Calculated properties

| Formula | Symmetry | Case | Method | Remark | Result |
|---|---|---|---|---|---|
| OH-terminated amorphous SiO$_2$ (4.1 OH nm⁻²) | - | reaction [C5H12O2Si]H* + RuO4 → [C5H12O2Si]ORuO2(OH)* at a full inhibitor layer of trimethoxy(propyl)silane (bound by Si(nPr)(OMe)3 + H* → SiC5H13O2* + CH4O; 2.8 per nm²), A = 1.45 nm² per cell | r²SCAN+rVV10 | not checked against measurements; one patch of a glass that a learned potential made; the slab has a lower form | reaction energy to the adsorbed products, relative to the separated reactants -1.18 eV |
| Al$_7$N$_8$Sc | No. 8 | C in an interstitial position, ordered phase of the alloy | r²SCAN | - | Bader charge of the C atom in charge state +4 1.34 e; Bader charge of the C atom in charge state +3 0.84 e; Bader charge of the C atom in charge state +2 0.27 e; Bader charge of the C atom in charge state +1 -0.08 e; Bader charge of the C atom in charge state 0 -0.68 e; Bader charge of the C atom in charge state -1 -1.52 e |
| low-density a-InGaZnO$_4$ model with ρ = 4.75 g·cm⁻³ | - | O atom (bonded to 2 In and 1 Ga at 1.85 to 2.11 Å), non-defective cell, melt-quench realization 5 | r²SCAN with semicore states | such values missed their lab check; a learned potential made the glass | ¹⁷O QCC (C_Q) 5.46 MHz |
| CCCC(a) → 2 C2(a) over the Al/Ir-terminated IrAl(110) facet | - | - | RPBE//rev-vdW-DF2 | - | activation energy from the adsorbed reactant 1.43 eV |
| amorphous indium gallium oxide with an atomic In:Ga ratio of 3:1 | - | O atom (bonded to 3 In; 3.14 Å from the defect) at an O vacancy (charge 0; the missing O was bonded to 2 In and 2 Ga; nearest metals Ga at 1.8 Å, In at 1.9 Å, Ga at 2.2 Å, In at 2.7 Å and Ga at 3.3 Å) | r²SCAN | not checked against measurements; a learned potential made the glass; it may ionize in a larger cell; with the core hole its sign may differ | initial-state O 1s core-level binding energy shift relative to the O average in the defect-free film -0.15 eV; initial-state O 1s core-level binding energy shift relative to the same atom in the defect-free structure -0.07 eV |
| amorphous HfO2 with 6.7 OH per nm² | - | tetrakis(ethylmethylamido)hafnium adsorbed on a full inhibitor layer of bis(dimethylamino)dimethylsilane (bound by SiMe2(NMe2)2 + H* → SiC4H12N* + C2H7N; 1.7 per nm²), less one molecule per cell,, 1.19 nm² cell, gas at 10 Pa | transition-state theory on HSE06-D3(BJ)//r²SCAN+rVV10 | not checked against measurements; crowded by its periodic images; one patch of a glass that a learned potential made; with estimated vibrations | log10 of the fractional coverage of physisorbed or chemisorbed intact molecules in equilibrium with the gas at 250 °C, not counting reactions -0.7 |
| isolated neutral Mg–Ta diatomic system | - | lowest-energy electronic solution found | scalar-relativistic r²SCAN | - | E(HOMO) at a distance of 0.6 Å -4.17 eV; E(HOMO) at a distance of 0.7 Å -3.85 eV; E(HOMO) at a distance of 0.8 Å -3.52 eV; E(HOMO) at a distance of 0.9 Å -3.22 eV; E(HOMO) at a distance of 1 Å -3.51 eV; E(HOMO) at a distance of 1.1 Å -3.59 eV |
| bare Mo(110) | - | C atom (bonded to H and 2 C, and to Mo of the surface; one of 2 alike) of intact adsorbed RuCp2, coverage 0.89 per nm² | PBEsol ΔSCF on r²SCAN+rVV10 geometries | not checked against measurements; partly dissociated, with a bond stretched by over 18% | work-function-corrected C 1s BE shift (adsorbate-free surface Φ added) relative to C bonded to H, 2 C and Ru in gas-phase Ru(C5H5)2 -1.52 eV |
| isolated neutral Na–Zr diatomic system | - | lowest state found, φ defined by V(r) = (Z_1Z_2e²/4πε_0r)φ(r) | scalar-relativistic r²SCAN | not checked against measurements; r2SCAN's free Zr atom has a configuration that isn't the lowest in CCSD(T) | V(r)/[Z₁Z₂e²/(4πε₀r)] at a separation of 0.8 Å 0.0233; V(r)/[Z₁Z₂e²/(4πε₀r)] at a separation of 0.9 Å 0.0172; V(r)/[Z₁Z₂e²/(4πε₀r)] at a separation of 1 Å 0.0131; V(r)/[Z₁Z₂e²/(4πε₀r)] at a separation of 1.1 Å 0.00999; V(r)/[Z₁Z₂e²/(4πε₀r)] at a separation of 1.2 Å 0.00751; V(r)/[Z₁Z₂e²/(4πε₀r)] at a separation of 1.3 Å 0.00558 |
| amorphous MoO3 with 4.1 OH per nm² (a model of molybdenum's native oxide) versus amorphous SiO2 with 4.1 OH per nm² | - | initial uptake of MoCl5 after the inhibitor trimethoxy(propyl)silane (100 Pa; a full layer wherever it stays), precursor at 10 Pa | transition-state theory on HSE06-D3(BJ)//r²SCAN+rVV10 (no better than guessing on published processes) | r2SCAN+rVV10 missed its lab check on sticking probabilities; first steps on ideal surfaces, not a film's selectivity; one patch of a glass that a learned potential made; the limits are for a further step that takes 1 s or no time; the slab has a lower form; this approach missed its lab check on selectivity; uptake on SiO2 may be too low; uptake on oxidised Mo is rough | lower end of the estimated range of log10 of the oxidised Mo versus SiO$_2$ uptake-rate ratio at 250 °C -4.1; lower end of the estimated range of log10 of the oxidised Mo versus SiO$_2$ uptake-rate ratio at 400 °C -3.3; lower end of the estimated range of log10 of the oxidised Mo versus SiO$_2$ uptake-rate ratio at 550 °C -2.7; upper bound of the log10 uptake-rate ratio of oxidised Mo to SiO$_2$ at 250 °C -1.7; upper bound of the log10 uptake-rate ratio of oxidised Mo to SiO$_2$ at 400 °C -1.5; upper bound of the log10 uptake-rate ratio of oxidised Mo to SiO$_2$ at 550 °C -1.2 |
| the aqueous cleavage of the Si-O bond of Si(OH)3-OCH3 (a cluster model of deposited SiO2) by HF | - | 3 further explicit waters, etchant at 1 mol/L, associative path | LC-ωPBE-D3(BJ)/SMD//B3LYP-D4 | this method missed its lab check | free energy of activation ΔG$_{act}$ (25 °C, max. rise from reactants or any prior minimum) 68.1 kJ/mol; log10 of the reaction rate per bond in 1/s from the Eyring equation at 25 °C with 1 M etchant 0.9 |
| CuAl$_2$ (copper dialuminide) | No. 140 | bound F–vacancy pair, with the vacancy on the Al site,, F in 2-fold Al coordination | r²SCAN | not checked against measurements | interstitial F–vacancy binding energy without zero-point correction (positive = attractive) 0.70 eV; interstitial F–vacancy binding energy including zero-point energy (positive = attractive) 0.71 eV |
| breaking of the boron–oxygen bond of B(OH)$_2$–OSi(OH)$_3$, a molecular model of borosilicate glass, by solvent water with the aid of H$_3$PO$_4$ | - | extra explicit waters: 3, etchant: 1 M, mechanism: associative, path: alternative to the lowest found | r²SCAN-D4/SMD//B3LYP-D4 | this method missed its lab check | free energy of activation ΔG$_{act}$ (25 °C, max. rise from reactants or any prior minimum) 44.8 kJ/mol |
| the reaction MoO2Cl2* → MoOCl2* + O* on Mo/N-terminated β-Mo2N(001) | - | - | harmonic transition-state theory on RPBE//rev-vdW-DF2 | it probably has a faster way to split | lg(k$_{fwd}$/s⁻¹) at 200 °C -4.0; lg(k$_{fwd}$/s⁻¹) at 300 °C -0.9; lg(k$_{fwd}$/s⁻¹) at 400 °C 1.2; 300 °C reverse rate constant per site at unit coverages, log10(k/s⁻¹) 8.5; log10 of the reaction probability per gas-surface collision at 300 °C 0.0 |
| Ti vacancy on Al/Ti-terminated L10 TiAl(101) | - | ideal bulk-truncated surface | RPBE | the same calculation in r2SCAN missed its lab check on pure metals' adatoms; uses lower magnetic states in which it wasn't relaxed | migration barrier parallel to [010] 0.86 eV; Q$_∥$ (E$_f$ + E$_m$) for diffusion parallel to [010], stoichiometric crystal at 300 °C 1.73 eV |
| gaseous Co(OSi(NH2)3)Cp | - | - | ωB97M-V//ωB97X-D3(BJ) | a ground state's spin is unsure | energy of the doublet relative to the quartet 15.6 kJ/mol |